DFT results

At the PET-OMat-S (machine-learned potential) level, MnRb2CsO4 (I-42m) (at 1.5 GPa) shows a cell volume per atom of 22 Å^3/atom.